Computed values

Cu<sub>2</sub>O(100) with a bridging OH density of 5.6 nm⁻², as a model of the native oxide on Cu, reaction [C2H5O]* + HfCl4 → Cl* + [C2H5O]HfCl3 at a full inhibitor layer of ethanol (bound by EtOH + OH* → C2H5O* + H2O; 5.6 per nm²), less one molecule per cell,, 1.43 nm² surface unit cell by r2SCAN+rVV10 (remark: not checked against measurements; in the adsorbed product the ligand only bridges to the surface; other bonds change too) -> ΔE, separated reactants → adsorbed products -0.70 eV
CHNH(ads) → CH(ads) + NH(ads) on mixed-terminated (Co/Si) CoSi<sub>2</sub>(110) by rev-vdW-DF2 (remark: not checked against measurements) -> reaction energy E<sub>rxn</sub>, non-interacting separate adsorbates -0.55 eV
dissociation of adsorbed CH<sub>2</sub>NC into adsorbed CHNC and H on Rh(111) by r2SCAN+rVV10//rev-vdW-DF2 (remark: not checked against measurements; the slab's lower magnetic state isn't used) -> reaction energy E<sub>rxn</sub>, non-interacting separate adsorbates -0.05 eV
hydroxylated (101) surface of α-cristobalite SiO<sub>2</sub>, 4.9 OH nm⁻², all single silanols, reaction O-SiH(NMe2)2* + H2O → O-SiH(NMe2)(OH)* + HNMe2 (co-reactant's ligand exchange; following O-H* + SiH(NMe2)3 → O-SiH(NMe2)2* + HNMe2; the grafted Si is bonded to one O of the surface), surface cell area 1.63 nm² by ωB97M-V//r2SCAN+rVV10 with a CCSD(T) cluster correction (remark: not checked against measurements; other bonds change too) -> reaction energy from separated reactants to separated products -0.38 eV
bare Cu(111) surface, reaction C6H4N3* + H2O → benzotriazole + OH* at a full inhibitor layer of benzotriazole (bound by benzotriazole → C6H4N3* + ½ H2; 4.7 per nm²), 1.48 nm² surface unit cell by optB88-vdW//r2SCAN+rVV10 (remark: r2SCAN+rVV10 missed its lab check on layers' densities and losses; other bonds change too) -> reaction energy from the separated reactants to the separated products 1.00 eV, by-product desorption energy 1.36 eV
the reaction Ti(CH3)Cl2* + AlH3Cl* → TiH(CH3)Cl2* + AlH2Cl* on Al-terminated γ-TiAl(110) by optB88-vdW//rev-vdW-DF2 (remark: this method puts whole depositions too far uphill; a bond is so stretched that an adsorbate may be little more than its pieces) -> reaction energy E<sub>rxn</sub>, non-interacting separate adsorbates -0.28 eV
elementary step CH<sub>2</sub>C(C)C(CH<sub>3</sub>)CO* + O* → CHC(C)C(CH<sub>3</sub>)CO* + OH* on Ru(10-15) by rev-vdW-DF2 (remark: not checked against measurements) -> reaction energy E<sub>rxn</sub>, non-interacting separate adsorbates 0.62 eV
reaction Rh(CH2CHCH)* → Rh* + CH2CHCH* on Si-terminated MnP-type RhSi(011) (axes b < a < c) by RPBE//rev-vdW-DF2 (remark: this method puts whole depositions too far uphill) -> reaction energy E<sub>rxn</sub>, non-interacting separate adsorbates 0.17 eV
amorphous MgSiO<sub>3</sub> network, reaction Mg-O + HF → Mg-F + H-O of one molecule with one Mg-O bond, at one 3.05 Å bond picked as typical, with the attacked Mg bonded to 5 O, and the leaving O to 2 Si at angles of 77° and 149° to the bond by rev-vdW-DF2 on r2SCAN+rVV10 geometries (remark: the same calculation in r2SCAN+rVV10 missed its lab check on reaction energies; a learned potential made the glass; other bonds change too; the search is unsure in glasses with a metal; the attacked bond doesn't fully break; counted from a lower form of the glass) -> product-state energy with the free molecule plus empty glass as the zero of energy (negative = more stable) 0.21 eV
W(110) at a terrace loading of 0.9 Cl/nm², etch step *WOCl + *Cl → WOCl2(g) (the W is an adatom, and takes Cl from the terrace), surface unit cell of 1.13 nm² by r2SCAN+rVV10 (remark: not checked against measurements) -> reaction energy with the products still adsorbed 1.09 eV, ΔE<sub>r</sub> to the lowest-energy adsorbed product found 0.92 eV
AlH<sub>2</sub>(N(CH<sub>3</sub>)<sub>2</sub>)* → AlH(N(CH<sub>3</sub>)<sub>2</sub>)* + H* on Al/Co-terminated CoAl(110) by RPBE//rev-vdW-DF2 (remark: this method puts whole depositions too far uphill) -> reaction energy E<sub>rxn</sub>, non-interacting separate adsorbates -0.17 eV
the reaction SiH3I* → SiH3* + I* on Si-terminated C49-TiSi2(021) (axes a < c < b) by r2SCAN+rVV10//rev-vdW-DF2 (remark: not checked against measurements) -> reaction energy E<sub>rxn</sub>, non-interacting separate adsorbates -1.77 eV
Si(001)-(2×1):H at an in-plane strain of −3.0%, reaction H* + H* → H2(g) (recombinative desorption; both atoms leave one Si atom) with both atoms from the first of two neighbouring top atoms that aren't dimerised (SiH-H and SiH-H), surface cell area 2.22 nm² by rev-vdW-DF2//r2SCAN+rVV10 (remark: not checked against measurements) -> reaction energy to the separated products 1.41 eV, ΔE<sub>r</sub> to the adsorbed product state, prior to desorption 1.36 eV, product desorption energy 0.05 eV
bond-breaking step that turns adsorbed CH<sub>3</sub>CCHCCH<sub>2</sub> into adsorbed CH<sub>2</sub>CCHCCH<sub>2</sub> plus hydrogen adatom on Al/Ni-terminated NiAl(110) by optB88-vdW//rev-vdW-DF2 (remark: not checked against measurements) -> reaction energy E<sub>rxn</sub>, non-interacting separate adsorbates 0.23 eV
hydroxylated wurtzite ZnO(0001), with 5.6 bridging OH per nm², reaction O-ZnEt* + O3 → O-Zn(CH2CH2-OOOH)* (oxidant's insertion; following O-H* + ZnEt2 → O-ZnEt* + C2H6; the grafted Zn is bonded to one O and one OH of the surface), 1.08 nm² cell by HSE06-D3(BJ)//r2SCAN+rVV10 (remark: not checked against measurements; the polar slab has an unscreened field) -> reaction energy ΔE, separated reactants → product -2.37 eV, reaction energy relative to the separated reactants, product at the best site found -2.87 eV
COH_ad → CO_ad + H_ad on δ-Ni<sub>2</sub>Si (100) (Ni-terminated, axes b < a < c) by rev-vdW-DF2 (remark: not checked against measurements) -> reaction energy E<sub>rxn</sub>, non-interacting separate adsorbates -1.57 eV
the reaction Ir(EtCp)(cod)* + O* → Ir(cyclo[C(CHCH3)CHCHCHCH])(cod)* + OH* on Ir(111), cod: 1,5-cyclooctadiene by optB88-vdW//rev-vdW-DF2 (remark: this method puts whole depositions too far uphill) -> reaction energy E<sub>rxn</sub>, non-interacting separate adsorbates -2.45 eV
the reaction NH3* + I* → NH2* + HI* on Al/Ir-terminated IrAl(110) by optB88-vdW//rev-vdW-DF2 (remark: not checked against measurements) -> reaction energy E<sub>rxn</sub>, non-interacting separate adsorbates 1.52 eV
bond-breaking step that turns adsorbed CH<sub>3</sub>NH into adsorbed CH<sub>3</sub>N plus hydrogen adatom on Co/Si-terminated CoSi(100) by RPBE//rev-vdW-DF2 (remark: not checked against measurements) -> reaction energy E<sub>rxn</sub>, non-interacting separate adsorbates 0.62 eV
the reaction Ti(CH3)Br3* → TiBr3* + CH3* on Al-terminated Al3Ti(110) by optB88-vdW//rev-vdW-DF2 (remark: this method puts whole depositions too far uphill; the program warned about an electronic state) -> reaction energy E<sub>rxn</sub>, non-interacting separate adsorbates 0.23 eV
reaction Al(hfac)(CH3)2* → Al(CH3)2* + hfac* on Al-terminated θ-CuAl2(001), hfac: hexafluoroacetylacetonate by RPBE//rev-vdW-DF2 (remark: this method puts whole depositions too far uphill; the surface itself rearranges) -> reaction energy E<sub>rxn</sub>, non-interacting separate adsorbates 0.34 eV
amorphous Si<sub>36</sub>N<sub>22</sub>C<sub>28</sub>H<sub>54</sub> (SiCN:H, [H] = 39 at.%), reaction Si-H + H2O → Si-OH + H2 of one molecule with one Si-H bond, at one 1.5 Å Si–H bond selected for a low transition-state energy, attacked Si coordinated by 1 H, 1 N and 2 C, leaving H by 1 Si by PBE0-D3(BJ) on r2SCAN+rVV10 geometries (remark: the same calculation in r2SCAN+rVV10 missed its lab check on reaction energies; the glass is a bond-switching model) -> overall reaction energy from the separated molecule and glass to the reacted glass and gaseous by-product (negative if exothermic) -0.99 eV
SiO* dissociation to O* and Si* on Si-terminated PtSi(011) (indexed with b < a < c) by RPBE//rev-vdW-DF2 (remark: not checked against measurements; the surface itself rearranges) -> reaction energy E<sub>rxn</sub>, non-interacting separate adsorbates 0.74 eV
splitting of chemisorbed SiBr<sub>2</sub>Cl<sub>2</sub> into adsorbed SiBr<sub>2</sub>Cl and a chlorine adatom on Si-terminated WSi<sub>2</sub>(112) with the tetragonal structure by RPBE//rev-vdW-DF2 (remark: not checked against measurements) -> reaction energy E<sub>rxn</sub>, non-interacting separate adsorbates -1.49 eV